Simulation summary

formula; system; method; remark; shortest bond from adsorbate Hf to surface O [Å]; shortest bond from adsorbate Hf to surface N [Å]; shortest hydrogen bond (N-H···Cl, from the surface's H to the acceptor) [Å]; largest change in Hf-Cl bond length on adsorption [Å]
HfCl4 adsorbed on α-cristobalite SiO2(101) with 4.9 NH2 per nm²; coverage 0.61 per nm², intact; r2SCAN+rVV10; the surface is metastable, as it has a lower form; 2.58; 2.34; 2.58; 0.096